## Sn2Si3Ge3 (Pm), 1 + 1 superlattice
DFT (PBEsol) results
formation energy per atom: 0.1 eV per atom

## YTaGe2 (Pmc21)
DFT (PBE) results
remark: doubtful: it includes the strain energy of another functional's geometry
formation energy per atom: -0.4 eV per atom

## HfZrW2N4 (P-3m1, trigonal), 1 + 1 superlattice
DFT (PBE) results
formation energy per atom: -0.8 eV per atom

## Li4ZnFeO4 (P-3m1, trigonal), 2 + 2 superlattice
DFT (PBEsol) results
formation energy per atom: -1.6 eV per atom